Fe on Ga's site with added H near the interface of Si3N4 on the polar faces of GaN, 3.2 Å into the GaN from interface 1, the Ga face, (0001), of GaN against Si3N4 | HSE06 hybrid DFT (remark: one site in one model; this method missed its lab check) | a$_{iso}$ (57Fe, atom with the most spin, q = +1) -7.9 MHz